Computed values

formula	symmetry	case	functional	remark	result
isolated slab with 6 metal-atom layers built from bulk ferroelectric Pca21 ZrO₂ in the (101) orientation	-	P_s along c, 1×2 surface mesh, O²⁻ added to and removed from the positive and negative faces respectively, 1 each per 74 Å² cell	PBEsol on r²SCAN+rVV10 geometries	not checked against measurements	surface energy (mean of both faces) 1.61 J/m²; energy relative to the bulk monoclinic (P21/c) phase 674.0 meV per cation; energy of the crystal that it was cut from relative to the bulk monoclinic (P21/c) phase 52.3 meV per cation; energy change from the bare film (per pair of charges put on the faces, negative if favorable) -0.819 eV; vacuum level at the polarization's positive face minus that at its negative face 0.26 eV
perovskite phase of SrZrO₃	-	(111) film at 0% biaxial strain, space group Pnma, pseudocubic axes a ≤ b ≤ c	DFT (PBEsol)	the same calculation in PBEsol on the r2SCAN+rVV10 structure missed its lab check	optical permittivity along a 4.65; optical permittivity along b 4.68; optical permittivity along c 4.68
Nb₂O₅ (amorphous)	-	reaction Nb-O + H2O → Nb-OH + H-O of one molecule with one Nb-O bond, attack at Nb 5-fold coordinated by O, leaving O 2-fold coordinated by Nb with a 110° bond angle, one 1.86 Å bond chosen for low TS and product energies	r²SCAN+rVV10	a learned potential made the glass; other bonds change too; counted from a lower form of the glass	zero-point correction to the energy of the molecule beside the bond before it reacts (relative to the free gas and the empty glass) 0.10 eV
InGaZnO4	P2/m	vacancy of O next to a vacancy of Zn, Ga and Zn ordered in rows, charge +1, spin 1/2, on the O site with 2 Ga and 2 Zn at a mean 1.99 Å, about C1 symmetry, nucleus: Ga with 4 O at 1.84 to 1.96 Å, 3.84 Å from the atom with the most spin	hybrid DFT (HSE06)	the isotropic part lacks core polarization	principal ⁶⁹Ga hyperfine value (smallest in size) -8.54 MHz; principal ⁶⁹Ga hyperfine value (middle in size) -9.05 MHz; principal ⁶⁹Ga hyperfine value (largest in size) -9.39 MHz
the gas-phase reaction Mo(N(CH3)2)4 → Mo(N(CH3)2)3 + N(CH3)2	-	-	a collision-limit estimate on PBE0-D3(BJ) with Lindemann falloff	not checked against measurements; the products need a change of spin	log10 of an upper bound on the rate constant in s⁻¹ (300 °C, in 100 Pa of N2) -3.7
amorphous oxide of Ga and Zn in the atomic ratio 1:5	-	O atom (bonded to 1 Ga and 2 Zn; 2.80 Å from the defect) at an O vacancy holding one H (charge +1; as H on metal; the missing O was bonded to 4 Zn; nearest metals Zn at 1.7 Å, Zn at 2.1 Å, Zn at 2.7 Å, Zn at 2.7 Å and Ga at 3.2 Å)	DFT (r2SCAN)	such values missed their lab check; a learned potential made the glass	quadrupole coupling C_Q of ¹⁷O -3.23 MHz; field-gradient asymmetry η 0.81
amorphous In-Ga-Zn oxide (In:Ga:Zn = 3:2:1)	-	O atom (bonded to 3 In; 3.49 Å from the defect) at an O vacancy (charge +2; the missing O was bonded to 2 In, 1 Ga and 1 Zn; nearest metals Zn at 2.5 Å, In at 2.8 Å, Ga at 2.8 Å, In at 3.3 Å and In at 3.5 Å)	LAK on r²SCAN geometries	such values missed their lab check; a learned potential made the glass; includes a lasting rearrangement of the glass	quadrupole coupling C_Q of ¹⁷O 5.76 MHz
amorphous oxide of In and Zn in the atomic ratio 1:1	-	O atom (bonded to 2 In and 2 Zn; to 1 In and 3 Zn without the defect; 3.62 Å from the defect) at interstitial H (charge +1; as a hydroxyl; nearest metals In at 2.3 Å, Zn at 2.5 Å, In at 2.6 Å, In at 2.6 Å and In at 2.9 Å)	DFT (r2SCAN)	not checked against measurements; a learned potential made the glass; without the cell's charged background, about 0.2 eV higher per unit of positive charge; with the core hole its sign may differ	initial-state O 1s binding-energy shift (relative to its element's mean in the defect-free film) -0.03 eV; initial-state O 1s binding-energy shift (relative to the same atom without the defect) 0.02 eV
the gas-phase dissociative electron attachment e⁻ + TiCl(NH2)3 → Ti(NH2)3 + Cl⁻	-	-	r²SCAN-D4//ωB97X-D3(BJ)	not checked against measurements	thermochemical threshold energy at 0 K 1.16 eV
β-silicon nitride	-	platinum interstitial defect, charge 0, atom: Pt with 9 N at 2.37 to 2.92 Å and 5 Si at 2.67 to 3.06 Å, part of the defect	r²SCAN ΔSCF	such values missed their lab check, which had only other elements	core-level Pt 4f binding-energy shift (relative to Pt on Si's site at charge 0) -4.33 eV; initial-state part of the Pt 4f shift (relative to Pt on Si's site at charge 0) -4.94 eV; final-state (screening) part of the Pt 4f shift (relative to Pt on Si's site at charge 0) 0.61 eV
rutile tin dioxide	P4₂/mnm	silver interstitial defect	r²SCAN with HSE06 band edges	a lower state may be missing; less sure for a partly filled d or f shell; an unsure finite-size correction; the host's gap may be too narrow	transition level above valence band (+3/+2) 0.62 eV; transition level below conduction band (+3/+2) 2.23 eV
ZrN (zirconium nitride)	Fm3̄m	vacancy-mediated silver diffusion, substituting for N, as a complex with a vacant N site	DFT (r2SCAN)	-	Bader charge of Ag (at the transition state) -1.10 e; magnetic moment of Ag (at the transition state) 0.0 μB; relaxation volume (at the transition state) 23.6 Å³; shortest Ag-N distance (at the transition state) 2.17 Å; shortest Ag-Zr distance (at the transition state) 2.52 Å
SiH₃CH₃* → CH₃* + SiH₃* on Si-terminated TaSi₂(101̄2)	-	-	harmonic transition-state theory on RPBE//rev-vdW-DF2	only an estimate, as no saddle converged; a reactant or product has no intact minimum; further bonds break past the saddle	log10 of the backward rate constant in s⁻¹ (300 °C, per site at unit coverages) 1.4
alpha-quartz silica	P3₂21	germanium substituting for silicon complexed with sulfur substituting for oxygen, charge 0, atom: O with 1 Si at 1.62 Å and 1 Ge at 1.74 Å, 1.7 Å from the defect	PBEsol ΔSCF on r²SCAN geometries	such values missed their lab check	core-level O 1s binding-energy shift (relative to the perfect crystal) -0.27 eV
O-precovered W(110) (θ = 0.5 ML, threefold hollows, 2×1 structure)	-	reaction Hf(NEtMe)4 → C12H31HfN4* + H* (by C-H scission, on the surface's metal atoms; Hf(NEtMe)4 = tetrakis(ethylmethylamido)hafnium), in-plane cell area 1.13 nm²	r²SCAN+rVV10	not checked against measurements	reaction energy (from the separated reactants to the adsorbed products, with the surface annealed) -2.96 eV
Si–N scission reaction between F⁻ and a water-solvated silicon nitride cluster (Si(OH)₃-NH₂)	-	1 further explicit water, etchant at 1 mol/L, associative path	ωB97M-V/SMD//B3LYP-D4	this method missed its lab check; with so few waters the separated reactants lie too high, so the etchant seems too reactive; ωB97M-V's Si-N barriers are far below those from measured etch rates	Gibbs energy barrier at 25 °C (largest rise from the reactants or any minimum reached first) 24.7 kJ/mol; log10 of the Eyring rate per bond in s⁻¹ (25 °C, 1 mol/L of etchant) 8.5
Si (silicon)	Fd3̄m	[110] compression with full transverse and shear relaxation	DFT (r2SCAN)	-	distance between the Si-Si neighbours that the load stretches most (at 0% compressive strain) 2.356 Å; distance between the Si-Si neighbours that the load stretches most (at 0.8% compressive strain) 2.355 Å; distance between the Si-Si neighbours that the load stretches most (at 2% compressive strain) 2.354 Å; distance between the Si-Si neighbours that the load stretches most (at 4% compressive strain) 2.352 Å; distance between the Si-Si neighbours that the load stretches most (at 6% compressive strain) 2.350 Å; distance between the Si-Si neighbours that the load stretches most (at 8% compressive strain) 2.347 Å
NH2 adsorbed on hydroxylated monoclinic HfO2(-111), with 2.3 terminal OH, 2.3 bridging OH and 2.3 H2O per nm²	-	coverage 0.76 per nm², intact	r²SCAN+rVV10	not checked against measurements	adsorption energy (negative if bound) -1.08 eV
N occupying the oxygen site in amorphous 2:1:1 In-Ga-Zn oxide	-	O site originally coordinated by three In at 2.02, 2.06 and 2.12 Å, Fermi level at the CBM, relative to ½N₂ and ½O₂	hybrid DFT (HSE06)	a learned potential made the glass; not checked against measurements, and a related check on crystals missed; a single hole may be bound too weakly; one site in one model	formation energy (charge 0) 4.83 eV
cleavage of the Si–N bond of the silicon nitride cluster model Si(NH₂)(OH)₂-NH₂ by H₃PO₄ in aqueous solution	-	1 M etchant, 3 more waters treated explicitly, associative channel	LC-ωPBE-D3(BJ)/SMD//B3LYP-D4	this method missed its lab check	Gibbs energy of the reactant complex relative to the separated reactants (25 °C) -18.9 kJ/mol; Gibbs energy of the first transition state relative to the separated reactants (Si-O forms, 25 °C) 1.8 kJ/mol; Gibbs energy of the first intermediate relative to the separated reactants (adduct, 25 °C) -36.4 kJ/mol; Gibbs energy of the second transition state relative to the separated reactants (2 H transfers, 25 °C) -18.9 kJ/mol; Gibbs energy of the second intermediate relative to the separated reactants (adduct, 25 °C) -70.7 kJ/mol; Gibbs energy of the third transition state relative to the separated reactants (Si-N breaks, 25 °C) -30.4 kJ/mol
gas-phase ion-pair formation e⁻ + GeMeF → GeF⁺ + CH3⁻ + e⁻	-	-	r²SCAN-D4//ωB97X-D3(BJ)	not checked against measurements	thermochemical threshold energy at 0 K 10.37 eV
bare Ru(0001)	-	reaction Mo(NMe2)4 → C8H23MoN4* + H* (by C-H scission; Mo(NMe2)4 = tetrakis(dimethylamido)molybdenum), 1.01 nm² cell	RPBE//r²SCAN+rVV10	r2SCAN+rVV10 missed its lab check on barriers; crowded by its periodic images	activation barrier (from the adsorbed state) 0.38 eV; transition-state energy (relative to the separated reactants) 0.41 eV
gaseous AgBr	-	name: silver monobromide	PBE0-D3(BJ)//ωB97X-D3(BJ)	includes a large, rough spin-orbit shift	vertical ionization energy 9.37 eV
gaseous Mo(C2H4)(CO)5⁺	-	doublet, cation of: pentacarbonyl(ethylene)molybdenum	ωB97X-D3(BJ)	-	zero-point energy 2.597 eV